H-covered (0001̄) surface of 4H-SiC with steps one bilayer high, band of the bend of SiH bonded to three C (4 modes per cell) at the reacting site before the step H* + H* → H2(g) (at two neighbouring atoms of a step's edge (Si-H and Si-H); with very narrow terraces), cell covering 2.6 square nanometres / rev-vdW-DF2 (remark: not checked against measurements; less sure, as it couples to atoms that were held) / infrared intensity (per cell, field normal to the surface): 36 km/mol